DFT results

When Re2MoO9 (P4/mmm) (ε_biax = +2.4% in the (001) plane) is calculated with PBE, the near-Fermi-level density of states (DOS, window half-width ≈ 0.4 eV) is 0.186 states/eV per atom and the mean in-plane stress (negative in compression) is 13.17 GPa.

We ran PBE on Sr2HfSnO6 (Fm-3m) and found that its calculated lowest direct band-gap energy E_dir is 4.146 eV.

We ran PBE on CdHgZn2S4 (P3m1) and found that its hole effective mass m_h* harmonically averaged over directions is 0.323 mₑ.

We ran PBE on IrPt2PdSi4 (Pm) ((001) in-plane biaxial strain of +2%, no out-of-plane cell relaxation) and found that its near-Fermi-level density of states (DOS, window half-width ≈ 0.2 eV) is 0.261 states/eV per atom, its strain energy is 14.25 meV/atom and its mean in-plane stress (negative in compression) is 7.223 GPa.